| Compound | Symmetry | System | Functional | Remark | Result |
|---|---|---|---|---|---|
| NaInAs2O7 | C2 | - | r2SCAN+D3(BJ) | doubtful: it includes the strain energy of another functional's geometry | enthalpy of formation -1.7 eV per atom |
| ordered Mg₀.₂₅Zn₀.₇₅Se₀.₅S₀.₂₅Te₀.₂₅ | Pm | - | DFT (PBEsol) | - | computed energy gap 1.1 eV |
| Ca₂LaNbO₆ | R3 | (0001)-plane biaxial strain: +1% | DFT (PBEsol) | without LO-TO splitting | highest-frequency Γ mode without LO–TO splitting 707 cm-1 |
| L10 VPt | - | -1% [001] uniaxial strain | DFT (r2SCAN) | - | computed energy gap 0.0 eV |
| SrAgSb | P6̄m2 | - | DFT (LDA) | - | min. optical phonon freq. at Γ (imag. as negative) 44.16 cm-1 |
| ZrVGe | P4/nmm | - | hybrid DFT (HSE06) | - | computed energy gap 0.0 eV |
| ordered Sn₀.₂₅Si₀.₇₅ | P3̄m1 | +1.5% [0001] uniaxial strain | PBE0 | - | computed direct gap Eg,dir 1.337 eV |
| Cd4SSe2Te | Amm2 | - | Stillinger-Weber (force field) | without LO-TO splitting | highest-frequency Γ mode without LO–TO splitting 339 cm-1 |
| ordered Ba₀.₅Sr₀.₅Zn₂ | P6/mmm | - | PET-OMat-S (machine-learned potential) | - | bulk modulus K 30 GPa |
| ordered PtS₀.₅Se₁.₂₅Te₀.₂₅ | P3m1 | (0001)-plane biaxial strain: +0.5% | TM | - | density of electronic states g(E) within roughly 0.4 eV on either side of the Fermi level 0.272 states/eV per atom |
| MoAl₂ | Cmcm | - | LAK | - | enthalpy of formation -0.4 eV per atom |
| Ba₃SeTe₂ | Immm | - | DFT (PBEsol) | - | min. optical phonon freq. at Γ (imag. as negative) 55.35 cm-1; average high-frequency dielectric constant 6.043; directionally averaged long-wavelength refractive index 2.458 |
| YTlSSe | P6̄m2 | -2.4% [0001] uniaxial strain | LC-ωPBE | without LO-TO splitting | highest-frequency Γ mode without LO–TO splitting 307 cm-1 |
| MgRh₂NiC | P4/mmm | -2.4% (110) biaxial strain, out-of-plane dimension fixed | DFT (PBEsol) | - | density of electronic states g(E) within roughly 0.2 eV on either side of the Fermi level 0.251 states/eV per atom; energy relative to the unstrained structure 22.66 meV atom⁻¹; average in-plane stress (tensile positive) -13.21 GPa |
| YHBrI | P63mc | at 3 GPa | rVV10 | without LO-TO splitting | highest-frequency Γ mode without LO–TO splitting 1061 cm-1 |
| ordered Sc₀.₂₅Ga₀.₂₅Al₀.₅N | P4̄2m | - | DFT (PBEsol) | - | C13 151.5 GPa; C33 243.7 GPa; C44 109.5 GPa; Hill-averaged Poisson ratio 0.313; longitudinal wave velocity of the polycrystalline aggregate 8.393 km/s; isotropic aggregate VS 4.377 km/s |
| Pt₃Pd₃Ag₃AlIn₂ | Cmm2 | - | DFT (PBEsol) | - | density of electronic states g(E) within roughly 0.4 eV on either side of the Fermi level 0.287 states/eV per atom; shear modulus (VRH average) 50.49 GPa; aggregate Young's modulus Y (VRH) 137.3 GPa; Hill-averaged Poisson ratio 0.360; longitudinal wave velocity of the polycrystalline aggregate 4.226 km/s; isotropic aggregate VS 1.976 km/s |
| GaNbO₄ | C2/m | (001)-plane biaxial strain: +0.75% | DFT (PBEsol) | - | min. optical phonon freq. at Γ (imag. as negative) 101.7 cm-1; average high-frequency dielectric constant 4.594; directionally averaged long-wavelength refractive index 2.143 |
| YTiWIr₂ | I4̄m2 | - | DFT (PBEsol) | - | min. optical phonon freq. at Γ (imag. as negative) 115.3 cm-1; ρph(300 K) in the ab plane 20.94 uOhm cm; ρph(300 K) along c 35.98 uOhm cm; λe-ph 0.353; electron mean free path λ (300 K) 6.325 nm |
| Ge2SeS | Pmc21 | - | r2SCAN+rVV10 | - | maximum phonon frequency at Γ (simulation cell) 311.8 cm-1; excess enthalpy over a mechanical mixture of Pnma GeSe and Pnma GeS 6.313 meV atom⁻¹ |
| La2Al3Ge | P-6m2 | on the lattice of Sr2Al3Ge | TASK | - | density of electronic states g(E) within roughly 0.2 eV on either side of the Fermi level 0.398 states/eV per atom |
| ordered Ba₀.₂₅Sr₀.₇₅O | Cmmm | - | PBEsol+D3(BJ) | - | computed direct gap Eg,dir 2.498 eV |
| ordered HgS₀.₈Se₀.₂ | R3m | - | DFT (r2SCAN) | - | enthalpy of formation -0.2 eV per atom |
| Ta₂CrIr | P4/mmm | - | SCAN | - | volume per atom 15 Å3/atom |
| TiSiC₂ | P6₃mc | - | DFT (PBEsol) | doubtful | average high-frequency dielectric constant 14.92; orientation-averaged phonon thermal conductivity at room temperature 71.35 W m-1 K-1; κL perpendicular to c at room temperature 86.12 W m-1 K-1; lattice thermal conductivity κL along c at room temperature 41.83 W m-1 K-1; mean κ_lat of the monoisotopic crystal at room temperature 75.97 W m-1 K-1; directionally averaged long-wavelength refractive index 3.863 |
| WPdPt | Cmcm | +2.4% biaxial strain in the (100) plane | DFT (r2SCAN) | - | longest W bond length in the first coordination shell 2.829 Å; out-of-plane strain normal to (100) -1.335 % |
| Ba₃MgO | Pm3̄m | - | AM05 | - | density of electronic states g(E) within roughly 0.2 eV on either side of the Fermi level 0.935 states/eV per atom; shear modulus (VRH average) 11.11 GPa; aggregate Young's modulus Y (VRH) 29.94 GPa; C11 38.11 GPa; C12 30.22 GPa; C44 21.50 GPa |
| SeS2 | C2 | +1.5% uniaxial strain along [010], other dimensions held | DD-RSH-CAM | - | computed energy gap 2.7 eV |
| NaGeSb | P63mc | +1% biaxial strain in the (0001) plane | DFT (PBEsol) | - | min. optical phonon freq. at Γ (imag. as negative) 33.22 cm-1 |
| LiZn₂GaO₄ | I4̄2m | - | DFT (PBEsol) | - | bulk modulus K 117 GPa |
| Rh2ZnGe | Fm-3m | - | DFT (r2SCAN) | - | volume per atom 13 Å3/atom |
| Zn₃Te₂Cl₂ | I2₁3 | - | PBE0-1/3+SOC | - | min. optical phonon freq. at Γ (imag. as negative) 20.71 cm-1 |